According to PET-OMAD-S (machine-learned potential), YSc2Hf3CN5 in Cm has an energy of formation of -1.86 eV/atom.

At the vdW-DF-cx level, La2Pd3AgP4 in P-4m2 (remark: doubtful: it includes the strain energy of another functional's geometry) shows an energy of formation of -0.92 eV/atom.

At the HSE level, ScZrFeSi2 in C2/m shows an energy of formation of -0.62 eV/atom.

At the GGA-PBEsol level, Ni3Cu2Ga in Cmmm shows an energy of formation of -0.18 eV/atom.

According to HSE06+D3(BJ), NbSn2Te3SSe2 in Cm (remark: doubtful: it includes the strain energy of another functional's geometry) has an energy of formation of -0.39 eV/atom.

According to HSE, ordered Ta0.25Nb0.75Pt2 in Immm (remark: doubtful: it includes the strain energy of another functional's geometry) has an energy of formation of -0.87 eV/atom.

According to PET-OMAD-S (machine-learned potential), Sb4Se3Te3 in Cm (remark: doubtful: it includes the strain energy of another functional's geometry) has an energy of formation of -0.20 eV/atom.

At the WC level, Ga4NbVP2O16 in I-4 (remark: doubtful: it includes the strain energy of another functional's geometry) shows an energy of formation of -2.15 eV/atom.

According to PET-MAD-S 1.6+D3(BJ) (machine-learned potential), Ca2BiF in P21/c has an energy of formation of -2.29 eV/atom.

At the GGA-PBEsol level, ZrSnTe4 in Imma shows an energy of formation of -0.45 eV/atom.

According to HSE, AgCd2GaO4 in I-42m (remark: doubtful: it includes the strain energy of another functional's geometry) has an energy of formation of -1.13 eV/atom.

At the r²SCAN level, ordered BaMg0.5Cd0.5 in P4/mmm shows an energy of formation of -0.19 eV/atom.

According to MACE-MPA-0 (machine-learned potential), Sn4S5 in I4/m has an energy of formation of -0.37 eV/atom.

At the TM level, CaPtH4 in Immm (remark: doubtful: it includes the strain energy of another functional's geometry) shows an energy of formation of -0.46 eV/atom.

According to r²SCAN+D3(BJ), ordered MgBr0.5I1.5 in Pm has an energy of formation of -1.57 eV/atom.

At the BLYP level, ZrVS4 in Pc (remark: doubtful: it includes the strain energy of another functional's geometry) shows an energy of formation of -1.10 eV/atom.

At the GGA-PBEsol level, MgHfSn2 in R-3m shows an energy of formation of -0.23 eV/atom.

According to HSE, FeCoNi4 in P3m1 has an energy of formation of -0.07 eV/atom.

At the GGA-PBEsol level, ScMn2Ga4 in I4/mmm shows an energy of formation of -0.34 eV/atom.

At the r²SCAN level, Co7Ga3 in C2/m (remark: doubtful) shows an energy of formation of -0.13 eV/atom.

According to GGA-PBEsol, K4Li2AlGaP4 in I222 has an energy of formation of -0.61 eV/atom.

At the HSE level, Cs2SiF2Br2Cl2 in Fmmm shows an energy of formation of -2.10 eV/atom.

At the r²SCAN level, CoAg3Cu4 in R3m shows an energy of formation of 0.18 eV/atom.

At the GGA-PBEsol level, CuGePSe in R3m shows an energy of formation of -0.15 eV/atom.

According to GGA-PBEsol, BaZn2SiGeO7 in P21/m has an energy of formation of -2.22 eV/atom.

At the DFT-LDA level, ZrTi5 in P-62m (remark: doubtful: it includes the strain energy of another functional's geometry) shows an energy of formation of 0.06 eV/atom.

According to r²SCAN-L, HfTi2PtAu2Al3 in Amm2 (remark: doubtful: it includes the strain energy of another functional's geometry) has an energy of formation of -0.63 eV/atom.

According to r²SCAN, VSn2TaTe5Se3 in Pm (remark: doubtful: it includes the strain energy of another functional's geometry) has an energy of formation of -0.37 eV/atom.

According to rev-vdW-DF2, BaSrAg2Au2Sn2Se8 in P2 (remark: doubtful: it includes the strain energy of another functional's geometry) has an energy of formation of -0.67 eV/atom.

According to HSE, In3BiTe in P21/m (remark: doubtful: it includes the strain energy of another functional's geometry) has an energy of formation of -0.09 eV/atom.

At the rVV10 level, Li2IrBr6 in P-31m shows an energy of formation of -1.09 eV/atom.

According to MACE-MPA-0 (machine-learned potential), Sr2UCu2S5 in C2/m has an energy of formation of -1.37 eV/atom.